Simulation summary

Q: What does r2SCAN-D4//ωB97X-D3(BJ) give for the gas-phase dissociative ionization e⁻ + InMe(NEtMe) → InMe + NEtMe⁺ (rearranged) + 2 e⁻ (remark: not checked against measurements)?
A: The thermochemical threshold energy at 0 K is 6.43 eV.

Task: estimate the ωB97M-V//ωB97X-D3(BJ) result for dissociative electron attachment to gas-phase TaF5(NH3) producing TaF5⁻ and NH3 (remark: not checked against measurements).
Answer: thermochemical threshold energy at 0 K 0.13 eV

Task: estimate the ωB97M-V//ωB97X-D3(BJ) result for the gas-phase ion-pair formation e⁻ + GeEt2 → GeEt⁺ + C2H5⁻ + e⁻ (remark: not checked against measurements).
Answer: thermochemical threshold energy at 0 K 9.53 eV

Task: estimate the r2SCAN-D4//ωB97X-D3(BJ) result for the gas-phase dissociative electron attachment e⁻ + W(C6H6)(CO)2 → W(CO)2⁻ + C6H6 (remark: not checked against measurements).
Answer: thermochemical threshold energy at 0 K 1.75 eV

Task: estimate the CCSD(T)//ωB97X-D3(BJ) result for the gas-phase ion-pair process e⁻ + TaF2(NH2) → TaF2⁺ + NH2⁻ + e⁻ (remark: not checked against measurements).
Answer: thermochemical threshold energy at 0 K 11.91 eV

Q: What does ωB97M-V//ωB97X-D3(BJ) give for the gas-phase dissociative ionization e⁻ + SbBr2(NH2) → SbBr(NH2) + Br⁺ + 2 e⁻ (remark: not checked against measurements)?
A: The thermochemical threshold energy at 0 K is 14.50 eV.

Q: What does CCSD(T)//ωB97X-D3(BJ) give for dissociative ionization of gas-phase WO2S by electron impact to give WOS⁺ + O + 2e⁻ (remark: not checked against measurements)?
A: The thermochemical threshold energy at 0 K is 14.64 eV.

Q: What does r2SCAN-D4//ωB97X-D3(BJ) give for the gas-phase dissociative ionization e⁻ + TiF4(NMe3) → TiF4⁺ + NMe3 + 2 e⁻ (remark: not checked against measurements)?
A: The thermochemical threshold energy at 0 K is 15.28 eV.

Task: estimate the CCSD(T)//ωB97X-D3(BJ) result for the gas-phase dissociative electron attachment e⁻ + GeF2Cl → GeFCl + F⁻ (remark: not checked against measurements).
Answer: thermochemical threshold energy at 0 K -0.30 eV

Task: estimate the CCSD(T)//ωB97X-D3(BJ) result for the gas-phase dissociative ionization e⁻ + AlH3(SMe2) → AlH3⁺ + Me2S + 2 e⁻ (remark: not checked against measurements).
Answer: thermochemical threshold energy at 0 K 11.34 eV

Task: estimate the ωB97M-V//ωB97X-D3(BJ) result for the gas-phase ion-pair formation e⁻ + GaMe3(NH3) → GaMe2(NH3)⁺ + CH3⁻ + e⁻ (remark: not checked against measurements).
Answer: thermochemical threshold energy at 0 K 8.17 eV

Task: estimate the B2GP-PLYP-D3(BJ)//ωB97X-D3(BJ) result for the gas-phase ion-pair formation e⁻ + SeH(NMe2) → Se(NMe2)⁺ + H⁻ + e⁻ (remark: not checked against measurements).
Answer: thermochemical threshold energy at 0 K 9.75 eV

Task: estimate the PBE0-D3(BJ)//ωB97X-D3(BJ) result for the gas-phase dissociative ionization e⁻ + SeCl(SMe) → Se(SMe) + Cl⁺ + 2 e⁻ (remark: not checked against measurements).
Answer: thermochemical threshold energy at 0 K 15.37 eV

Task: estimate the B2GP-PLYP-D3(BJ)//ωB97X-D3(BJ) result for the polar dissociation of an isolated GeH2Br2 molecule to GeH2Br⁺ and Br⁻ by electron impact (remark: not checked against measurements).
Answer: thermochemical threshold energy at 0 K 8.01 eV

Task: estimate the ωB97M-V//ωB97X-D3(BJ) result for the gas-phase dissociative electron attachment e⁻ + HfF(NMe2)3 → Hf(NMe2)3 + F⁻ (remark: not checked against measurements).
Answer: thermochemical threshold energy at 0 K 3.81 eV

Task: estimate the B2GP-PLYP-D3(BJ)//ωB97X-D3(BJ) result for the gas-phase dissociative ionization e⁻ + Ir(NH2) → Ir⁺ + NH2 + 2 e⁻ (remark: not checked against measurements; a ground state's spin is unsure).
Answer: thermochemical threshold energy at 0 K 11.92 eV

Q: What does ωB97M-V//ωB97X-D3(BJ) give for the gas-phase reaction e + In(OAc)3 → In(OAc)2 + OAc⁺ + 2e with rearrangement of the cation (remark: not checked against measurements)?
A: The thermochemical threshold energy at 0 K is 11.83 eV.

Task: estimate the ωB97M-V//ωB97X-D3(BJ) result for the gas-phase dissociative electron attachment e⁻ + MgH(OEt) → Mg(OEt)⁻ + H (remark: not checked against measurements).
Answer: thermochemical threshold energy at 0 K 1.81 eV

Q: What does ωB97M-V//ωB97X-D3(BJ) give for the gas-phase dissociative ionization e⁻ + HfF3(OH) → HfF3 + OH⁺ + 2 e⁻ (remark: not checked against measurements)?
A: The thermochemical threshold energy at 0 K is 18.78 eV.

Q: What does PBE0-D3(BJ)//ωB97X-D3(BJ) give for the gas-phase dissociative ionization e⁻ + TaCl2(NMe2) → TaCl2 + NMe2⁺ + 2 e⁻ (remark: not checked against measurements; a ground state's spin is unsure; the ion is taken intact, though it has a lower isomer)?
A: The thermochemical threshold energy at 0 K is 12.57 eV.

Task: estimate the ωB97M-V//ωB97X-D3(BJ) result for the gas-phase dissociative ionization e⁻ + HfCl2(NH2) → HfCl(NH2) + Cl⁺ + 2 e⁻ (remark: not checked against measurements; the spin-orbit correction may lower a closed shell slightly too much).
Answer: thermochemical threshold energy at 0 K 18.12 eV

Q: What does PBE0-D3(BJ)//ωB97X-D3(BJ) give for the gas-phase dissociative electron attachment e⁻ + HfCp(NMe2)3 → Hf(NMe2)3⁻ + Cp (remark: not checked against measurements)?
A: The thermochemical threshold energy at 0 K is 4.12 eV.

Q: What does PBE0-D3(BJ)//ωB97X-D3(BJ) give for the gas-phase dissociative electron attachment e⁻ + BCl2(OSiMe3) → BCl2⁻ + OSiMe3 (remark: not checked against measurements)?
A: The thermochemical threshold energy at 0 K is 5.13 eV.

Q: What does ωB97M-V//ωB97X-D3(BJ) give for the gas-phase dissociative electron attachment e⁻ + Ti(NH2)(NMe2) → Ti(NH2)⁻ + NMe2 (remark: not checked against measurements; a structure keeps a stray imaginary mode)?
A: The thermochemical threshold energy at 0 K is 2.74 eV.

Task: estimate the r2SCAN-D4//ωB97X-D3(BJ) result for the gas-phase dissociative electron attachment e⁻ + SiH3(Me-amd) → SiH2(Me-amd) + H⁻ (Me-amd: N,N'-dimethylacetamidinato) (remark: not checked against measurements).
Answer: thermochemical threshold energy at 0 K 2.99 eV

Q: What does B2GP-PLYP-D3(BJ)//ωB97X-D3(BJ) give for the gas-phase dissociative electron attachment e⁻ + Htfac → CF3C(OH)CHCO + CH3⁻ (parent molecule: trifluoroacetylacetone (enol)) (remark: not checked against measurements)?
A: The thermochemical threshold energy at 0 K is 3.81 eV.

Task: estimate the r2SCAN-D4//ωB97X-D3(BJ) result for O atom loss on electron ionization of gaseous CF3NO leaving a rearranged CF3N⁺ cation and 2 free electrons (parent molecule: trifluoronitrosomethane).
Answer: thermochemical threshold energy at 0 K 15.90 eV

Task: estimate the r2SCAN-D4//ωB97X-D3(BJ) result for the gas-phase dissociative electron attachment e⁻ + GaH2(NEt2) → GaH(NEt2) + H⁻ (remark: not checked against measurements).
Answer: thermochemical threshold energy at 0 K 2.66 eV

Q: What does r2SCAN-D4//ωB97X-D3(BJ) give for the gas-phase dissociative ionization e⁻ + PdCp → Pd⁺ + Cp + 2 e⁻ (remark: not checked against measurements; a structure keeps a stray imaginary mode)?
A: The thermochemical threshold energy at 0 K is 10.44 eV.

Q: What does PBE0-D3(BJ)//ωB97X-D3(BJ) give for the gas-phase dissociative ionization e⁻ + SeO(OH)2 → SeO(OH) + OH⁺ + 2 e⁻ (remark: not checked against measurements)?
A: The thermochemical threshold energy at 0 K is 15.72 eV.

Task: estimate the ωB97M-V//ωB97X-D3(BJ) result for the gas-phase dissociative electron attachment e⁻ + SnCl4(SMe2) → SnCl3(SMe2)⁻ (as loosely held pieces) + Cl (remark: not checked against measurements).
Answer: thermochemical threshold energy at 0 K -0.39 eV

Task: estimate the B2GP-PLYP-D3(BJ)//ωB97X-D3(BJ) result for the gas-phase dissociative ionization e⁻ + SnCl3(OMe) → SnCl2(OMe)⁺ + Cl + 2 e⁻ (remark: not checked against measurements).
Answer: thermochemical threshold energy at 0 K 11.82 eV